Simulation summary

crystal	symmetry	system	theory	remark	surface energy [J/m2]
BaC2O2N4·3H2O	Pnma	(101) surface	r2SCAN+rVV10	perhaps lowered by a distortion	0.26
ε-VO(PO4)	Cc	(11-1) face	r²SCAN	may be polar	0.94